Simulation summary

Task: estimate the r2SCAN meta-GGA result for ordered SnSi2.5Ge0.5C in Cm (remark: doubtful: the cell and its end members may not have kept one structure).
Answer: mixing energy relative to SnSi3C and SnGe3C in the Cm structure -32.04 meV/atom